Calculated properties

[optB88-vdW//r²SCAN+rVV10] amorphous SiO2 film surface with an areal OH density of 4.1/nm², reaction O-H* + HfCp2Cl2 → O-Hf(C5H5)2Cl* + HCl (HfCp2Cl2 = dichlorobis(cyclopentadienyl)hafnium) at a full inhibitor layer of acetic acid (bound by AcOH + OH* → C2H3O2* + H2O; 3.4 per nm²), 1.45 nm² cell (remark: not checked against measurements; a spectator ligand has slipped on or left its metal; an unconfirmed saddle; one patch of a glass that a learned potential made; the slab has a lower form): transition-state energy (relative to the separated reactants) = 1.53 eV, activation barrier (from the adsorbed state) = 2.69 eV, shift of the transition-state energy by the inhibitor (inhibited less uninhibited surface, each at its best site) = 2.06 eV